DFT results

V_O with NH added, near the amorphous HfO$_{2}$/amorphous In$_{2}$O$_{3}$ interface, 6.5 Å from interface 1 on the amorphous In$_{2}$O$_{3}$ side by HISS (remark: one site in one model; the glass itself may hold the carrier; the passivant doesn't stay bonded at the defect; the same calculation in HSE06 missed its lab check) => transition level above valence band of amorphous In2O3 (+2/0) 2.00 eV